[SnF$_3$(OH)]²⁻ anion in water, singlet seesaw complex
functional: B3LYP-D4/C-PCM with no outer waters
shortest bond length from Sn to F: 2.118 Å
longest bond length from Sn to F: 2.287 Å
bond length from Sn to hydroxide: 2.127 Å